Simulation summary

At the r²SCAN on r²SCAN+rVV10 geometries level, a surface Al atom (bonded to 3 O and F, and to F of the adsorbate; 3.2 Å below the adsorbate-free surface's top heavy atom) beside reacted F2 (split into 2 × F (on Al)) on amorphous Al2O3 with 7.2 F atoms/nm² (surface coverage 0.90 nm⁻²) (remark: one small patch, and a learned potential made the glass; the surface is metastable, as it has a lower form; other products may be lower) shows an initial-state Bader charge of Al (no core hole) of 2.52 e and a QTAIM charge of Al in the presence of the core hole, including the hole's charge of 3.04 e.